Calculated properties

Crystal & Symmetry & Case & Functional & Onset energy of strong light absorption (abs. coeff. 10/μm) [eV] & Reflectance (589 nm) [%] & Index of refraction n for 589 nm light & Optical constant k at λ = 589 nm & Index of refraction n for 193 nm light & Optical constant k at λ = 193 nm \\
\hline
Cu$_{2}$SO$_{3}$ & P2$_{1}$/c & +1.6% biaxial strain in the (010) plane & DFT (PBEsol) & 2.356 & 23.72 & 2.865 & 0.291 & 1.869 & 0.854 \\